Computed values

Formula & System & Theory & Remark & Host-band free-carrier density normalised to the dopant density \\
\hline
GaAs:Zr (F-43m, N_Zr = 6.9×10²⁰ cm⁻³, 3.12% of Ga sites) & periodic dopants in the neutral charge state, lattice vectors of the r2SCAN-relaxed undoped host, spin-orbit effects omitted & TASK on r2SCAN geometries & not checked against measurements; one dopant per cell can't show mixed charge states & 0.00 \\
BAs (F-43m) with O on 6.25% of the As sites (2.3×10²¹ cm⁻³) & periodic array of neutral dopants, at the undoped r2SCAN lattice, site symmetry mm2, no spin-orbit coupling & TASK on r2SCAN geometries & not checked against measurements; one dopant per cell can't show mixed charge states & 0.00 \\